Simulation summary

## Ga₂Sc₂YN₅ (R3m, no. 160)
PBE results
calculated band gap: 0.82 eV

## 2H-SnS₂, +3.6% shear deformation between [11̄00] and [0001]
PBE+D3(BJ) results
strain-induced change in total energy: 0.938 meV atom⁻¹
shear stress: 0.358 GPa

## SnSeTe (P3m1, no. 156)
r²SCAN+rVV10 results
remark: doubtful: it includes the strain energy of another functional's geometry
formation energy: -0.22 eV/atom

## SnZrBa₂O₆ (P4/mmm, no. 123), biaxially strained by +1.2% in the (001) plane
PBEsol results
ε⊥ (normal to the (001) plane): -0.639 %

## CdZn2O3 (Imm2), +1% biaxial strain in the (001) plane
PBEsol results
remark: doubtful: the gap is so narrow that the bands may be crossed or inverted
calculated lowest direct bandgap: 0.057 eV

## ordered GaP₀.₅Sb₀.₅ (P4̄m2, no. 115), biaxially strained by -2.4% in the (001) plane
PBE results
calculated band gap: 0.00 eV

## ZrHfO4 (P21)
HSE06 results
calculated band gap: 5.35 eV

## NbTa₃S₇Se (P3m1, no. 156)
PBE+D3(BJ) results
mean atomic volume: 18.7 Å³/atom